ordered Sn0.75Ge0.25C, two-dimensional (2D) nanosheet by PBE+D3(BJ) (remark: doubtful: the cell and its end members may not have kept one structure) → enthalpy of mixing from the two-dimensional end members GeC and SnC of the same structure type 31.90 meV per atom